Computed values

With PBE+U, we obtain for V2Co3In3O14 (Cm) a largest local magnetic moment (spin contribution) of 2.990 Bohr magnetons.
With r²SCAN, we obtain for Rb3ReO4 (Imm2) (remark: doubtful) a hole eff. mass (directional harmonic avg.) of 3.646 m_e.
Calculations on Sn3S2Se4 (P3m1) with PET-MAD-S 1.6+D3(BJ) (machine-learned potential) yield a ΔEf of -0.48 eV/atom.
Calculations on AuNi2InSn4 (P-3m1) (-1% biaxial strain in the (11-20) plane) with GGA-PBEsol yield a DOS within ~0.2 eV of EF of 0.404 states/eV per atom, a strain energy of 1.799 meV/atom and a ⟨σ∥⟩ (tension positive) of -1.489 GPa.
When unstrained SnO (P4/nmm) is measured, the band gap is 0.7 eV. Calculations on tin monoxide (P6_3mc) (fixed PbO cell) with HSE yield a calculated bandgap of 2.08 eV.
Calculations on φ-In2Ag (I4/mcm) (+1.5% uniaxial strain parallel to [001]) with LDA (remark: doubtful: the k-mesh, or the interpolation on it, may be too coarse) yield a strain energy of 0.736 meV/atom and a longitudinal stress in uniaxial tension (+) or compression (−) of 1.049 GPa.
With r²SCAN, we obtain for Zn2MgCa3N2As2 (Pm) (fixed Ca3CdZn2N2As2 cell) an optical transition energy (median) of 4.128 eV.
Calculations on Ge7C (P-43m) with GGA-PBEsol yield a ΔEf of 0.30 eV/atom.
With rVV10, we obtain for V5MoFe4 (P4/mmm) (remark: doubtful) a net magnetic moment μ of 0.26 Bohr magnetons per atom.
With mTASK, we obtain for wurtzite-derived Mg2PN3 (-2.4% uniaxial strain parallel to [010]) a calculated Eg^dir of 6.519 eV.
With PET-OMAD-S (machine-learned potential), we obtain for LuYP (P4/nmm) a Hill-averaged shear modulus GH of 55.80 GPa, a Hill-averaged Young's modulus of 135.7 GPa, an elastic tensor component C11 of 134.1 GPa, an elastic tensor component C12 of 57.53 GPa, an elastic tensor component C13 of 36.81 GPa and an elastic tensor component C33 of 188.3 GPa.
Experiment gives unstrained Mn3Ge (D0_22, I4/mmm) a saturation moment per atom of 0.23 μB (298 K, composition Mn3.4Ge). With LAK, we obtain for Cu3Au-type Mn3Ge (biaxial ε∥ = +1.6%, (111) plane) a net magnetic moment μ of 2.54 Bohr magnetons per atom.
With SCAN, we obtain for Bi2Si3Se9 (P6_3/m) an electron effective mass of 0.64 m_e.
Calculations on Mo4N3 (I4/mmm) with N12 yield an atomic volume of 10.7 Å³ per atom.
Calculations on AlGa4As5 (I-4) (biaxial ε∥ = +1%, (001) plane) with GGA-PBEsol (remark: without LO-TO splitting) yield a highest Γ-point phonon frequency of 341 cm^-1.
With r²SCAN, we obtain for Al5CuRu4 (P4/mmm) (-3% uniaxial strain parallel to [100]) an atomic volume of 13.1 Å³ per atom.
Calculations on ReMoS4 (P-3m1) with r2SCAN+D3(BJ) yield a ΔEf of -0.72 eV/atom.
With SevenNet-0 (machine-learned potential), we obtain for Cu6Rh2Mn (C2/m) a Hill-averaged shear modulus GH of 38.66 GPa, a Hill-averaged Young's modulus of 105.9 GPa, a ν (Hill average) of 0.370, a polycrystalline P-wave velocity of 4.469 km/s, a polycrystalline transverse sound velocity of 2.032 km/s and a Debye temperature from elastic constants of 292.7 K.
Calculations on AlAuSr2 (Amm2) with HSE yield a calculated bandgap of 0.00 eV.
In experiments on unstrained Cu2ZnSiS4 (wurtz-stannite, Pmn21), the smallest direct gap is 3.39 eV (single crystal, E perpendicular to c, extrapolated to 0 K, piezoreflectance). Calculations on orthorhombic copper zinc silicon sulfide (+0.75% uniaxial strain parallel to [001]) with HSE yield a calculated Eg^dir of 2.692 eV and an optical transition energy (median) of 7.380 eV.
Calculations on Y2STeH2 (P-3m1) with GGA-PBEsol yield a ΔEf of -1.42 eV/atom.
Calculations on Bi2FeRhO8 (Cmmm) with r²SCAN yield a ΔEf of -1.07 eV/atom.
With HSE, we obtain for AgCuHgSnS4 (I-4) a calculated bandgap of 0.78 eV.
Calculations on BiIn2Se (P4/mmm) with r²SCAN yield a lattice parameter a of 4.308 angstrom, a unit-cell parameter c of 6.029 angstrom, a theoretical density of 7.681 g/cm3 and a ⟨dNN⟩ of 3.015 angstrom.
Calculations on Cu2Ga4AsPSe4 (C222) (on the lattice of Cu2Al4AsPSe4) with HSE yield a calculated Eg^dir of 1.124 eV.
With r²SCAN, we obtain for LaTeO (Cmce) ((001) plane strained biaxially by +1.5%, remaining dimensions unchanged) a ⟨dNN⟩ of 2.565 angstrom, a minimum distance from O to its nearest neighbors of 2.446 angstrom and a maximum first-shell O–neighbour separation r_max of 2.547 angstrom.
Calculations on VSi3C4 (R3m) with GGA-PBEsol yield a calculated bandgap of 0.00 eV.
Calculations on Sb3Al5N7P (P3m1) with r²SCAN yield a DOS within ~0.4 eV of EF of 0.272 states/eV per atom.
Calculations on anticotunnite lithium oxide (-0.75% uniaxial strain parallel to [001]) with r2SCAN-L yield a calculated Eg^dir of 6.349 eV.
Calculations on Re2Mo2S3Te5 (P3m1) with HSE03 yield a net magnetic moment μ of 0.08 Bohr magnetons per atom.
With GGA-PBEsol, we obtain for Ca3NiTiO6 (R-3c) (on the lattice of Ca3NiMnO6) a largest local magnetic moment (spin contribution) of 1.447 Bohr magnetons.
With GGA-PBEsol, we obtain for TaNbVO6 (P4_2nm) (ferromagnetic order) an atomic volume of 11.2 Å³ per atom.